r²SCAN gives BiAgTe$_2$ (Fd-3m, #227) (NSP calculation) a formation energy of -0.18 eV per atom. r²SCAN gives OsHoSr$_2$O$_6$ (I4/m, #87) (remark: 4f moments left out) a magnetic moment of 0.00 μB per atom. r2SCAN+rVV10 predicts that WK$_4$O$_4$Te (P3m1, #156) has a density of 3.59 g/cm³ and a cohesive energy of 4.58 eV/atom. HSE gives HfThO$_4$ (I4$_1$/a, #88) a calculated band gap of 6.54 eV.